First-principles data

## YAgSe2 (space group P212121)
DFT (r2SCAN) results
mean longitudinal polar phonon: 26 meV

## monoclinic ordered Ba2AuAs0.5P0.5 (space group P2/m, no. 10)
r2SCAN+rVV10 and r2SCAN results
mean longitudinal polar phonon: 22 meV

## arsenopyrite-type FeAsSe
DFT (r2SCAN) results
mean longitudinal polar phonon: 42 meV

## rhombohedral BeZnTe2 (space group R3m, no. 160)
r2SCAN+rVV10 and r2SCAN results
mean longitudinal polar phonon: 35 meV